SiTa2 (I4/mcm), W at the Si position, 1 in 8
functional: GGA-PBEsol
density of states N(E) averaged over approximately EF ± 0.4 eV: 0.698 states/eV per atom

CaPS3 (R-3), 2D sheet, 3 layers
functional: HISS
ionization potential (IP): 7.94 eV